Calculations on ZnNi3O4 in R-3m, rhombohedral with PBEsol yield a cell length a of 5.887 angstrom and a lattice parameter c of 7.179 angstrom.

With r²SCAN+rVV10, we obtain for neutral Va_{Au} in NiAs-type AuSn (supercell size: 32 atoms, chemical potential limit: Au-rich) (remark: doubtful: it includes the strain energy of another functional's geometry) a formation enthalpy of 0.91 eV.